## Ti2Ge (I4/mmm, no. 139)
r²SCAN results
plasma frequency: 2.38 eV
rms Fermi velocity: 2.30 ×10⁵ m/s
resistivity times mean free path: 22.4 ×10⁻¹⁶ Ω m²
lowest plasma frequency: 2.25 eV
highest plasma frequency: 2.62 eV
resistivity times mean free path along best axis: 18.3 ×10⁻¹⁶ Ω m²

## Y2MgCu2 (Cmmm, no. 65)
r²SCAN results
plasma frequency: 4.09 eV
rms Fermi velocity: 4.47 ×10⁵ m/s
resistivity times mean free path: 14.0 ×10⁻¹⁶ Ω m²
lowest plasma frequency: 2.37 eV
highest plasma frequency: 4.83 eV
resistivity times mean free path along best axis: 9.91 ×10⁻¹⁶ Ω m²

## Gd2Be2GeSi (P-6m2, no. 187)
r²SCAN results
plasma frequency: 3.77 eV
rms Fermi velocity: 5.01 ×10⁵ m/s
resistivity times mean free path: 19.8 ×10⁻¹⁶ Ω m²
lowest plasma frequency: 3.23 eV
highest plasma frequency: 4.01 eV
resistivity times mean free path along best axis: 16.5 ×10⁻¹⁶ Ω m²

## Ni2HfGe (Cmcm, no. 63)
r²SCAN results
plasma frequency: 3.99 eV
rms Fermi velocity: 3.79 ×10⁵ m/s
resistivity times mean free path: 12.4 ×10⁻¹⁶ Ω m²
lowest plasma frequency: 2.64 eV
highest plasma frequency: 5.20 eV
resistivity times mean free path along best axis: 8.16 ×10⁻¹⁶ Ω m²

## La3In2Ga4 (C2/m, no. 12)
r²SCAN results
plasma frequency: 3.08 eV
rms Fermi velocity: 4.58 ×10⁵ m/s
resistivity times mean free path: 24.9 ×10⁻¹⁶ Ω m²
lowest plasma frequency: 2.68 eV
highest plasma frequency: 3.37 eV
resistivity times mean free path along best axis: 21.6 ×10⁻¹⁶ Ω m²

## Cu4InGe (F-43m)
r²SCAN results
plasma frequency: 6.13 eV
rms Fermi velocity: 8.98 ×10⁵ m/s
resistivity times mean free path: 12.5 ×10⁻¹⁶ Ω m²

## CaMgAgAu (F-43m, no. 216)
r²SCAN results
plasma frequency: 6.72 eV
rms Fermi velocity: 9.25 ×10⁵ m/s
resistivity times mean free path: 10.5 ×10⁻¹⁶ Ω m²

## Ti4CoNi3 (Pmma, no. 51)
r²SCAN results
plasma frequency: 3.37 eV
rms Fermi velocity: 2.56 ×10⁵ m/s
resistivity times mean free path: 12.2 ×10⁻¹⁶ Ω m²
lowest plasma frequency: 3.06 eV
highest plasma frequency: 3.90 eV
resistivity times mean free path along best axis: 9.21 ×10⁻¹⁶ Ω m²

## SrPt3Cu2 (P6/mmm, no. 191)
r²SCAN results
plasma frequency: 3.86 eV
rms Fermi velocity: 4.82 ×10⁵ m/s
resistivity times mean free path: 18.3 ×10⁻¹⁶ Ω m²
lowest plasma frequency: 3.83 eV
highest plasma frequency: 3.91 eV
resistivity times mean free path along best axis: 18.0 ×10⁻¹⁶ Ω m²

## Pd5ZnAl4 (P4/mmm)
r²SCAN results
plasma frequency: 7.43 eV
rms Fermi velocity: 9.78 ×10⁵ m/s
resistivity times mean free path: 8.87 ×10⁻¹⁶ Ω m²
lowest plasma frequency: 7.17 eV
highest plasma frequency: 7.55 eV
resistivity times mean free path along best axis: 8.43 ×10⁻¹⁶ Ω m²

## YZr2In (Cmcm, no. 63)
r²SCAN results
plasma frequency: 2.77 eV
rms Fermi velocity: 3.26 ×10⁵ m/s
resistivity times mean free path: 22.6 ×10⁻¹⁶ Ω m²
lowest plasma frequency: 1.51 eV
highest plasma frequency: 3.58 eV
resistivity times mean free path along best axis: 14.3 ×10⁻¹⁶ Ω m²

## ordered PtTe1.5Se0.5 (C2/m, no. 12)
r2SCAN+rVV10 results
plasma frequency: 3.15 eV
rms Fermi velocity: 5.08 ×10⁵ m/s
resistivity times mean free path: 26.9 ×10⁻¹⁶ Ω m²
lowest plasma frequency: 3.07 eV
highest plasma frequency: 3.30 eV
resistivity times mean free path along best axis: 25.3 ×10⁻¹⁶ Ω m²